Computed values

DFT (r2SCAN) predicts that a neutral Ar interstitial in LiRhSe2 (P-3m1) (36-atom cell) has an onset of strong absorption (10 per μm) of 1.125 eV, a reflectance at 589 nm of 43.58 %, an extinction coefficient at 589 nm of 1.993 and a refractive index at 193 nm of 2.082.